Simulation summary

| formula | case | functional | breaking N–N bond length in the transition state [Å] | transition-state imaginary-mode wavenumber with immobile slab atoms, sign dropped [1/cm] | total net Bader charge of the adsorbed species in the TS geometry [e] | ΔE_ZPE‡ for the forward reaction [eV] |
|---|---|---|---|---|---|---|
| the reaction N2O* → NO* + N* on Ru(0001) precovered with 3.1 Me-amd per nm² | 1.59 nm² cell, Me-amd: N,N'-dimethylacetamidinate | rev-vdW-DF2 | 1.67 | 392 | -1.11 | -0.01 |